{"compound": "CdY3Al2", "space_group": "P4/mmm", "method": "DFT-PBEsol", "E_f [eV atom⁻¹]": -0.4}
{"compound": "Mn3Ni", "space_group": "P-6m2", "method": "RPA@r2SCAN", "remark": "doubtful: it includes the strain energy of another functional's geometry", "E_f [eV atom⁻¹]": 0.1}